- SiMe4 adsorbed on bare AlN(10-10), coverage 1.08 per nm², reacted: split into SiC3H9 (on Al and N) and CH3 (on Al), 1 Si-C bond opened: ωB97M-V//r2SCAN+rVV10 (remark: not checked against measurements; other products may be lower) energy of reactive adsorption from the gas phase, negative for exothermic adsorption -2.43 eV
- CF2 adsorbed on bare monoclinic ZrO2(-111), coverage 0.75 per nm², reacted: split into CF (on O and Zr) and F (on Zr), 1 C-F bond opened: ωB97M-V//r2SCAN+rVV10 (remark: not checked against measurements; other products may be lower) energy of reactive adsorption from the gas phase, negative for exothermic adsorption -3.26 eV
- CF3COOH adsorbed on amorphous Si2N2O with 1.7 NH2, 3.4 OH and 3.4 NH per nm², coverage 0.85 per nm², reacted: 1 of its O on 1 Si, 1 of its C on 1 N, inserted into a surface bond, and in the surface 1 Si-N bond opened: r2SCAN+rVV10 (remark: not checked against measurements; one small patch, and a learned potential made the glass; the surface is metastable, as it has a lower form; other products may be lower) energy of reactive adsorption from the gas phase, negative for exothermic adsorption -1.39 eV
- clean Si0.5Ge0.5(100)-p(2×2) with buckled dimers and adsorbed O2, coverage 0.82 per nm², reacted: split into O (on Si) and O (on Ge and Si), 1 O-O bond opened: ωB97M-V//r2SCAN+rVV10 (remark: the same calculation in r2SCAN+rVV10 missed its lab check; one random arrangement of the alloy; other products may be lower) energy of reactive adsorption from the gas phase, negative for exothermic adsorption -7.90 eV
- acetylacetone (enol) adsorbed on hydroxylated bixbyite In2O3(111), with 3.4 bridging OH per nm², coverage 0.56 per nm², reacted: split into C5H7O2 (on In) and H (on O), 1 O-H bond opened: RPBE-D3//r2SCAN+rVV10 (remark: not checked against measurements; other products may be lower) energy of reactive adsorption from the gas phase, negative for exothermic adsorption -1.17 eV
- CF3 adsorbate on non-crystalline SiO2 with an areal density of 4.1 OH groups per nm², coverage 0.69 per nm², reacted: split into CF2 (on O) and F (on Si), 1 C-F bond opened: RPBE-D3//r2SCAN+rVV10 (remark: the same calculation in r2SCAN+rVV10 missed its lab check; one small patch, and a learned potential made the glass; the surface is metastable, as it has a lower form; other products may be lower) energy of reactive adsorption from the gas phase, negative for exothermic adsorption -1.34 eV
- O2 adsorbed on bare NiAl(110), coverage 1.08 per nm², reacted: split into 2 × O (on Al and Ni), 1 O-O bond opened: RPBE (remark: the same calculation in r2SCAN+rVV10 missed its lab check) energy of reactive adsorption from the gas phase, negative for exothermic adsorption -5.61 eV
- HexSH adsorbed on bare RuO2(110), coverage 0.85 per nm², reacted: split into C6H13S (on Ru) and H (on O), 1 S-H bond opened: rev-vdW-DF2 (remark: the same calculation in r2SCAN+rVV10 missed its lab check; other products may be lower) energy of reactive adsorption from the gas phase, negative for exothermic adsorption -2.94 eV
- O3 adsorbate on a clean TiN(100) substrate, coverage 0.86 per nm², reacted: split into 3 × O (on Ti), 2 O-O bonds opened: r2SCAN+rVV10 (remark: this method missed its lab check; other products may be lower) energy of reactive adsorption from the gas phase, negative for exothermic adsorption -10.73 eV
- Ta(NtBu)(NEt2)3 adsorbed on hydroxylated anatase TiO2(001), with 4.7 terminal OH per nm², coverage 0.39 per nm², reacted: TaC16H40N4 (with H from the surface, unbound): ωB97M-V//r2SCAN+rVV10 (remark: not checked against measurements; the real surface's reconstruction is left out; other products may be lower) energy of reactive adsorption from the gas phase, negative for exothermic adsorption -2.03 eV
- atomic O adsorbed on β-Si3N4(0001) with 6.0 Si-H and 6.0 NH per nm², coverage 0.67 per nm², reacted: OH (with H from the surface, on Si): RPBE-D3//r2SCAN+rVV10 (remark: not checked against measurements; other products may be lower) energy of reactive adsorption from the gas phase, negative for exothermic adsorption -6.27 eV
- Hf(NMe2)4 adsorbed on Mo(110), with half a layer of O in threefold hollows (2×1), coverage 0.89 per nm², reacted: split into HfC6H18N3 (on Mo and O) and C2H6N (on Mo), 1 Hf-N bond opened: r2SCAN+rVV10 (remark: not checked against measurements; other products may be lower) energy of reactive adsorption from the gas phase, negative for exothermic adsorption -3.79 eV
- XeF2 on mono-F-terminated Si(100)-(2×1), both dimer atoms carrying one F each, coverage 0.85 per nm², reacted: split into Xe (unbound) and 2 × F (on Si), 2 Xe-F bonds opened: r2SCAN+rVV10 (remark: not checked against measurements; other products may be lower) energy of reactive adsorption from the gas phase, negative for exothermic adsorption -7.22 eV
- GaN(0001) with three F for every four top Ga atoms and adsorbed AlCl3, coverage 0.95 per nm², reacted: split into AlCl2 (on F and Ga) and Cl (on Ga), 1 Al-Cl bond opened: ωB97M-V//r2SCAN+rVV10 (remark: not checked against measurements; the slab has an unscreened polarization field; counts from the monomer, though the vapour can be largely dimers; other products may be lower) energy of reactive adsorption from the gas phase, negative for exothermic adsorption -3.79 eV
- Si2Cl6 on an initially clean, non-crystalline InGaZnO4 surface, coverage 0.86 per nm², reacted: split into Si2Cl5 (on O and Zn) and Cl (on Ga), 1 Si-Cl bond opened: r2SCAN+rVV10 (remark: not checked against measurements; one small patch, and a learned potential made the glass; other products may be lower) energy of reactive adsorption from the gas phase, negative for exothermic adsorption -3.37 eV
- Si2H6 adsorbed on bare Co(0001), coverage 1.19 per nm², reacted: split into Si2H4 (on Co) and 2 × H (on Co), 2 Si-H bonds opened: rev-vdW-DF2 (remark: the same calculation in r2SCAN+rVV10 missed its lab check; other products may be lower) energy of reactive adsorption from the gas phase, negative for exothermic adsorption -3.75 eV
- NH on the hydroxylated (0001) face of alpha-phase Al2O3 bearing 15.3 bridging OH nm⁻², coverage 0.73 per nm², reacted: NH2 (with H from the surface, on O): r2SCAN+rVV10 (remark: not checked against measurements; other products may be lower) energy of reactive adsorption from the gas phase, negative for exothermic adsorption -2.05 eV
- SiH4 on clean Cu(100), coverage 0.99 per nm², reacted: split into SiH2 (on Cu) and 2 × H (on Cu), 2 Si-H bonds opened: rev-vdW-DF2 (remark: the same calculation in r2SCAN+rVV10 missed its lab check; other products may be lower) energy of reactive adsorption from the gas phase, negative for exothermic adsorption -0.46 eV
- RuO4 on clean W(110), coverage 0.88 per nm², reacted: split into Ru (on W) and 4 × O (on W), 4 Ru-O bonds opened: r2SCAN+rVV10 (remark: this method missed its lab check; other products may be lower) energy of reactive adsorption from the gas phase, negative for exothermic adsorption -14.59 eV
- HF on the clean (11-20) surface of 4H-polytype SiC, coverage 0.93 per nm², reacted: split into F (on Si) and H (on C), 1 F-H bond opened: r2SCAN+rVV10 (remark: this method missed its lab check) energy of reactive adsorption from the gas phase, negative for exothermic adsorption -3.94 eV
- SiMe3Cl adsorbed on bare β-Ga2O3(010), coverage 0.73 per nm², reacted: split into SiC3H9 (on O) and Cl (on Ga), 1 Si-Cl bond opened: rev-vdW-DF2//r2SCAN+rVV10 (remark: not checked against measurements; the surface is metastable, as it has a lower form; other products may be lower) energy of reactive adsorption from the gas phase, negative for exothermic adsorption -2.43 eV
- distorted cubic TaN(100), bare, with adsorbed HCOOH, coverage 0.65 per nm², reacted: split into CHO2 (on Ta) and H (on N), 1 O-H bond opened: rev-vdW-DF2 (remark: the same calculation in r2SCAN+rVV10 missed its lab check; the thin slab distorts; the surface is metastable, as it has a lower form; other products may be lower) energy of reactive adsorption from the gas phase, negative for exothermic adsorption -2.73 eV
- AlMe3 adsorbed on bare rutile GeO2(110), coverage 0.93 per nm², reacted: split into AlCH3 (on O) and 2 × CH3 (on Ge), 2 Al-C bonds opened: rev-vdW-DF2//r2SCAN+rVV10 (remark: not checked against measurements; depends on the slab's thickness; counts from the monomer, though the vapour can be largely dimers; other products may be lower) energy of reactive adsorption from the gas phase, negative for exothermic adsorption -3.59 eV
- trifluoroacetylacetone (enol) adsorbed on hydroxylated monoclinic HfO2(-111), with 2.3 terminal OH and 2.3 bridging OH per nm², coverage 0.76 per nm², reacted: split into C5H4O2F3 (on Hf) and H (on O), 1 O-H bond opened: r2SCAN+rVV10 (remark: not checked against measurements; other products may be lower) energy of reactive adsorption from the gas phase, negative for exothermic adsorption -2.17 eV
- SiMe3Cl adsorbed on hydroxylated bixbyite Y2O3(111), with 3.1 bridging OH per nm², coverage 0.52 per nm², reacted: split into SiC3H9 (on O) and Cl (on Y), 1 Si-Cl bond opened: ωB97M-V//r2SCAN+rVV10 (remark: not checked against measurements; other products may be lower) energy of reactive adsorption from the gas phase, negative for exothermic adsorption -3.20 eV
- O2 adsorbed at the bare (001) face of β-Mo2N, coverage 0.69 per nm², reacted: split into 2 × O (on Mo), 1 O-O bond opened: vdW-DF2 (remark: the same calculation in r2SCAN+rVV10 missed its lab check; the surface is metastable, as it has a lower form; other products may be lower) energy of reactive adsorption from the gas phase, negative for exothermic adsorption -6.61 eV
- HCl adsorbed on bare Ru(10-10), coverage 1.09 per nm², reacted: split into Cl (on Ru) and H (on Ru), 1 Cl-H bond opened: RPBE (remark: the same calculation in r2SCAN+rVV10 missed its lab check) energy of reactive adsorption from the gas phase, negative for exothermic adsorption -1.76 eV
- SiMe3Cl adsorbed on fluorinated wurtzite ZnO(10-10), with 11.9 F per nm², coverage 0.75 per nm², reacted: split into SiC3H9 (on F) and Cl (on Zn), 1 Si-Cl bond opened: ωB97M-V//r2SCAN+rVV10 (remark: not checked against measurements; the surface is metastable, as it has a lower form; other products may be lower) energy of reactive adsorption from the gas phase, negative for exothermic adsorption -1.51 eV
- Cr(CO)6 on a (2×2)-O overlayer at fcc hollows on Ir(111), θ_O = 1/4 ML, coverage 0.98 per nm², reacted: split into CrC4O4 (on Ir), CO2 (with O from the surface, unbound) and CO (on Ir), 2 Cr-C bonds opened: rev-vdW-DF2 (remark: not checked against measurements; other products may be lower) energy of reactive adsorption from the gas phase, negative for exothermic adsorption -2.52 eV
- H2O on clean Ti(0001), coverage 0.84 per nm², reacted: split into O (on Ti) and 2 × H (on Ti), 2 O-H bonds opened: RPBE (remark: the same calculation in r2SCAN+rVV10 missed its lab check; the slab's magnetism is unchecked; other products may be lower) energy of reactive adsorption from the gas phase, negative for exothermic adsorption -5.05 eV
- clean C54-TiSi2(001) with adsorbed H2S, coverage 0.64 per nm², reacted: split into SH (on Si and Ti) and H (on Si and Ti), 1 S-H bond opened: rev-vdW-DF2 (remark: not checked against measurements; the thin slab distorts; the surface is metastable, as it has a lower form; other products may be lower) energy of reactive adsorption from the gas phase, negative for exothermic adsorption -1.76 eV
- SiH4 on clean Rh(111), coverage 1.01 per nm², reacted: split into SiH (on Rh) and 3 × H (on Rh), 3 Si-H bonds opened: vdW-DF2 (remark: the same calculation in r2SCAN+rVV10 missed its lab check) energy of reactive adsorption from the gas phase, negative for exothermic adsorption -1.84 eV